First-principles data

| compound | symmetry | functional | result |
|---|---|---|---|
| Cl6 Li2 Sc1 Tl1 | R-3 | r2SCAN+rVV10 shifted to the HSE06 gap | n(E ⊥ c) at 589 nm 1.78; refractive index for 589 nm light polarised parallel to the c-axis 1.83 |
| LiAmW2O8 | P2/c | r2SCAN shifted to the HSE06 gap | refractive index along the b axis at 589 nm 2.04; refractive index at 589 nm for light polarized almost perpendicular to the bc plane 2.05; refractive index at 589 nm at 4° to the c axis 2.18 |
| NaScNp2O8 | Cmmm | r2SCAN shifted to the HSE06 gap | RI at 589 nm (along a) 2.27; refractive index along the b axis at 589 nm 1.98; refractive index for 589 nm light polarised parallel to the c-axis 2.36 |
| K3IO5 | P4/nmm | r2SCAN shifted to the HSE06 gap | n(E ⊥ c) at 589 nm 1.72; refractive index for 589 nm light polarised parallel to the c-axis 1.62 |